compound, symmetry, case, method, remark, result
interstitial N2 molecule in a-InGaO with In:Ga = 1:5, -, mean over sites beside voids, HISS + transition-state theory with r2SCAN prefactors, a learned potential made the glass; not checked against measurements; a lower hop is often missed; one hop doesn't show how mobile it is, "log10 k for the minimum-barrier hop of N2 to a new site (k in s⁻¹), q = 0, at 100 °C -15.8; log10 k for the minimum-barrier hop of N2 to a new site (k in s⁻¹), q = 0, at 250 °C -7.8; log10 k for the minimum-barrier hop of N2 to a new site (k in s⁻¹), q = 0, at 400 °C -3.3"
"aqueous conversion of [Hf(C4H2O4)(OH)2(H2O)5] (dodecahedral, singlet, ligand bound by 1 carboxyl O) to [Hf(C4H2O4)(OH)2(H2O)3] (capped trigonal prismatic, singlet, ligand bound by 2 carboxyl O)", -, "balanced by liquid water; ligand, in any protonation state: maleate", ωB97M-V/SMD//B3LYP-D4 with no outer waters, not checked against measurements, standard Gibbs free energy change at 25 °C -14.9 kJ/mol
the reaction SiF2N(CH3)2* → N(CH3)2* + SiF2* on Si-terminated Mo5Si3(110), -, -, RPBE//rev-vdW-DF2, not checked against measurements, "reaction energy E_rxn, non-interacting separate adsorbates -0.28 eV"
a bilayer of MoSiGeN4 (N-Ge-N-Mo-N-Si-N from the bottom) on MoSi2N4 in AbBcBbA AbBcBbA stacking, -, "sites lettered from the bottom, anions in capitals, strained to a common lattice", HSE06-D3(BJ) on r2SCAN+rVV10 geometries, "not checked against measurements; sensitive to the layer spacing, which this method didn't relax", energy relative to AbBcBbA BcCaCcB stacking 94.41 meV per unit cell
N_O near the SiO2/GaN heterointerface on the polar faces, -, "2.3 Å into the amorphous SiO2 from interface 1, the Ga face, (0001), of GaN against SiO2, at a site bonded to 2 Si", DFT-HSE06, one site in one model; this method missed its lab check, vertical charge transition level above the GaN VBM (charge +1 → 0) 1.93 eV; Franck-Condon relaxation energy in charge state 0 after the vertical transition from +1 1.62 eV; ΔQ (+1/0) 5.0 amu^½ Å
InN, -, "Fe at an interstitial site (Fe_i), charge +2, 4 unpaired electrons, no free-carrier scattering, 1e20 defects/cm³", HSE06 (partly with r2SCAN force constants) + T-matrix and Boltzmann transport, the same calculation in r2SCAN missed its lab check on dopants that give free carriers; the defect's scattering is probably a little low; leaves out scattering by the defect's spin or reorientation, in-plane (⊥ c) lattice thermal conductivity at 300 K 55.3 W/(m·K); lattice thermal conductivity along the c axis at 300 K 56.4 W/(m·K)
Si(111) surface capped with one H per outermost atom and then modified by adding HF at an areal density of 5.2 nm⁻², -, "recoil ejection of H from the surface, kick along the outward normal to the H atom, which has 1 H-Si bond to the surface and lies 1.44 Å below the highest atom, 1.15 nm² cell at 0 K, one trajectory after a recoil of 4.168 eV", r2SCAN molecular dynamics, -, ΔE_pot(t = 1.95 fs) 0.55 eV; ΔE_pot(t = 4.16 fs) 1.71 eV; ΔE_pot(t = 6.98 fs) 2.78 eV; ΔE_pot(t = 11.44 fs) 3.31 eV; ΔE_pot(t = 20.12 fs) 3.68 eV; ΔE_pot(t = 43.15 fs) 3.74 eV
pristine Mo(110) slab, -, "band of the C-O stretch of O bonded to C and two Mo (the higher in wavenumber of 2 such; one mode per cell) at the reacting site after the step W(CO)6 → W(CO)5* + CO*, 1.1 nm² cell", DFT-PBEsol, not checked against measurements; the product may have lower forms, IR intensity per cell from the dynamic dipole normal to the surface 11 km/mol
Ga-Zn-O in the amorphous phase (Ga:Zn at. ratio 5:1), -, "O atom (bonded to 3 Ga; 2.62 Å from the defect) at interstitial H (charge -1; as H on metal; nearest metals Ga at 1.5 Å, Ga at 2.5 Å, Ga at 2.8 Å, Ga at 2.9 Å and Ga at 2.9 Å)", DFT-r2SCAN, "not checked against measurements; a learned potential made the glass; usually not the lowest form at this charge; includes a lasting rearrangement of the glass; without the cell's charged background, about 0.2 eV higher per unit of positive charge; with the core hole its sign may differ", initial-state O 1s core-level binding energy shift relative to the O average in the defect-free film -0.12 eV; initial-state ΔBE(O 1s) vs. the same atom without the defect -0.11 eV
InAlP2, P-4m2, Ni on In's site, DFT-HSE06, -, "nearest-neighbour Ni–P distance, charge state 0 2.32 Å; magnitude of the Ni displacement from its lattice site for defect charge 0 0.02 Å; nearest-neighbour Ni–P distance, charge state -1 2.35 Å; magnitude of the Ni displacement from its lattice site for defect charge -1 0.09 Å; nearest-neighbour Ni–P distance, charge state -2 2.33 Å; magnitude of the Ni displacement from its lattice site for defect charge -2 0.02 Å"
oxygen-transfer redox reaction RhCl(PF3)2(g) + N2O(g) → RhOCl(PF3)2(g) + N2(g), -, -, ωB97X-D3(BJ), -, "transition-state entropy at 298 K and 1 bar (relative to the separated reactants, triplet path) -130.0 J/(mol K); zero-point contribution to the transition-state enthalpy (relative to the separated reactants, triplet path) -6.0 kJ/mol"
"Si0.5Ge0.5(100) with Si–OH and Ge–H on every dimer, alternating sides along the dimer row", -, "O atom (in C5H2F6O2; bonded to H and C; donating an H bond to O) of reacted hexafluoroacetylacetone (enol) (inserted into a surface Ge-Si bond), coverage 0.82 per nm²", PBEsol ΔSCF on r2SCAN+rVV10 geometries, "its lab check passed, but had no case like this; one random arrangement of the alloy; other products may be lower", "O 1s core ionization energy (relative to the vacuum level of the surface with no adsorbate, calibrated using one experimental peak) 537.77 eV"
Co, Fm-3m, "unsupported Ø 1.27 nm nanowire with [110] axial orientation, made, 30 atoms per repeat", DFT-PBEsol, not checked against measurements, per-atom excess energy E_exc vs. bulk (0 K) 0.577 eV atom⁻¹; excess energy per unit nominal surface area at 0 K 2.84 J/m^2
"(2×1)-reconstructed Ge(100) surface with one Ge–OH and one Ge–H per dimer, all Ge–OH on the same side of the row", -, "surface O atom (bonded to Ge, and to Mg of the adsorbate; level with the adsorbate-free surface's top heavy atom) beside the adsorbed product of the step O-H* + MgCp2 → O-Mg(C5H5)* + CpH, coverage 0.78 per nm²", r2SCAN+rVV10, the product may have lower forms, O-Ge bond distance 1.72 Å; distance from surface O to the bonded Mg atom of the adsorbate 1.88 Å
F-43m AlAs with [Se_As] = 1.4×10²¹ cm⁻³ (6.25% of As sites), -, "periodic array of neutral dopants, at the undoped r2SCAN lattice", DFT-r2SCAN, the same calculation in HSE06 missed its lab check, spin-orbit-induced relative change in m*_opt of the undoped host at equivalent rigid-band electron doping 0.0 %
near-interface N vacancy complexed with 2 H atoms at Si3N4/Si(001), -, 0.3 Å into the amorphous Si3N4 from interface 1, DFT-HSE06, one site in one model; one charge is only metastable; the glass itself may hold the carrier; the passivant doesn't stay bonded at the defect; a nearby site is lower; a lower state of another sort isn't counted; includes a wider rearrangement of the stack; this method missed its lab check, thermodynamic transition level ε(+1/0) relative to the Si valence band maximum 1.96 eV